First-principles data

scandium-doped ZrO₂, antipolar orthorhombic phase (Pbca), 12.5% of cation sites doped, 3.12% of oxygen sites vacant as compensation, Zr₂₈Sc₄O₆₂ SQS supercell, one configuration, matched to the polar phase's (001) plane at +2% biaxial strain, own lowest-energy orientation by DFT (LDA) (remark: not checked against measurements; the polar phase is strongly distorted) -> energy relative to the polar Pca21 film -13.4 meV per formula unit
amorphous SiBCN with 8% H (modelled as Si28B24N54C8H10), one NO molecule by transition-state theory on PBE0-D3(BJ) on r²SCAN+rVV10 geometries (remark: not checked against measurements; the glass is a bond-switching model; the search can miss sites where the gas takes an electron or reacts; for the intact gas, which may also react with the glass; may be too low, as a cell with no path isn't counted; uncertain by an order of magnitude or more; a real film may be far more permeable; in some cells what the saddle joins is unconfirmed, or the barrier is only a lower bound for its path, or the top is approximate, as no saddle converged) -> log10 of the permeability in mol/(m s Pa) (dilute gas, 200 °C, median over 4 cells) -25.4, log10 of the permeability in mol/(m s Pa) (dilute gas, 400 °C, median over 4 cells) -22.4